First-principles data

[DFT (r2SCAN)] Ca₂Ni₄GeSb₃ in P4̄m2, tetragonal: perceptual lightness L* = 72, color coordinate a* = 2, CIE b* = 14, colour coordinate C* (CIELAB) = 15
[r2SCAN+rVV10] Sn2BiSb2 in R-3m: perceptual lightness L* = 96, color coordinate a* = 0.00, CIE b* = 0.00, colour coordinate C* (CIELAB) = 0.00